Simulation summary

Hf$_{2}$ScLiO$_{6}$ (space group R3) by LDA -> CBM effective mass 1.62 m0
KAlTe2 (space group P42/m), +3% biaxial strain in the (001) plane by SOGGA -> harmonic mean of the directional hole effective masses 0.888 m0, total energy per atom referenced to zero strain 2.745 meV atom⁻¹, half-trace of the in-plane stress tensor (compression negative) 0.307 GPa
NiTe$_{5}$ (space group Cmmm) by r2SCAN -> volume per atom 31 Å3/atom
Ir$_{2}$Cu$_{2}$Ag$_{2}$Ni (space group P1), Cm site ordering, fraction of unlike pairs = 82% by r2SCAN -> D(E) averaged from about 0.4 eV below to about 0.4 eV above E$_{F}$ 1.066 states/eV per atom
ScCa2TaO6 (space group Fm-3m) by HSE06 -> calculated band gap 4.8 eV
ZnAuNi$_{3}$ (space group C2/c) by r2SCAN -> formation energy 0.0 eV/atom
Pb$_{3}$SSe$_{2}$ (space group P-3m1), biaxially strained by -0.75% in the (0001) plane by PBEsol -> total energy per atom referenced to zero strain 0.806 meV atom⁻¹, half-trace of the in-plane stress tensor (compression negative) -0.583 GPa
AuW$_{3}$ (space group Pm-3n), uniaxial strain ∥ [111]: +1.6% by HSE06 -> calculated band gap 0.0 eV
rocksalt radium oxide by GAM -> volume per atom 25 Å3/atom
Ga$_{3}$Co$_{2}$Fe (space group P4/mmm) by WC -> D(E) averaged from about 0.2 eV below to about 0.2 eV above E$_{F}$ 0.649 states/eV per atom, largest local spin magnetic moment μ$_{spin}$ 0.001 μ_B
CrHfTi (space group Imma) by HSEsol -> D(E) averaged from about 0.2 eV below to about 0.2 eV above E$_{F}$ 0.943 states/eV per atom
Fe$_{4}$O$_{5}$ (space group Cmcm) by PBEsol (remark: not the ground state) -> formation energy -1.1 eV/atom